Calculated properties

Compound, Space group, System, Theory, net magnetic moment μ [μB/atom]
La2FeScSe6, Fm-3m, at 2 GPa, PBEsol, 0.09
Cu2Ti, "Cmcm, #63", -, HSE06, 0.46
V2CoNi2Si4, P3m1, -, SCAN, 0.17
SmRbO2, "R-3m, #166", -0.75% uniaxial strain along [0001], HSE06, 1.25
SrCu3Ge4O12, Im-3, +2% biaxial strain in the (001) plane, LDA, 0.10
MnPtPdTe6, "P312, #149", -, MS-B86bl, 0.34
FeRbF6, "R-3m, #166", on the lattice of RbRuF6, PBEsol, 0.38
VBr2I, "Ama2, #40", spins 90° spiral, rev-vdW-DF2, 0.00